First-principles data

crystal; space group; case; functional; remark; substitution energy [eV]
SrH4O2Cl2; C2/c; substitutional bromine on the chlorine site, 1 in 8; vdW-DF2; doubtful: it includes the strain energy of another functional's geometry; 0.55
AlScO3 perovskite; Pnma; substitutional tellurium on the aluminum site, 1 in 8; TM; doubtful: it includes the strain energy of another functional's geometry; 10.64
Al3Ti2Hf4C3; C2/c; substitutional germanium on the carbon site (site 2 of 2), 1 in 6; DFT-PBEsol; -; 3.25
ZrGe2N4; R3m; Fe substituting for Ge (3-fold site), 1 in 8; DFT (LDA); doubtful: it includes the strain energy of another functional's geometry; 1.48